r2SCAN meta-GGA predicts that Sb substituting for Si at the coincidence interface of Pnma NiSi(010) with Ta-terminated WC-type TaN(0001) (substituting on the most compressed Si site, one solute atom per 1.42 nm², matched at 5:19 surface cells, rotated by 7.4°, TaN strained by 3.5% and -3%) (remark: not checked against measurements; an idealized interface, with no sites tried inside the TaN) has a solute binding energy relative to a substitutional site in bulk NiSi, negative if bound of 0.63 eV.

r2SCAN meta-GGA predicts that Cu_Ni at the (101) twin boundary of MnP-type NiSi (substituting for Ni 1.7 Å from the boundary plane, one solute atom per 1.01 nm²) (remark: not checked against measurements) has a solute binding energy relative to a substitutional site in bulk NiSi, negative if bound of -0.13 eV.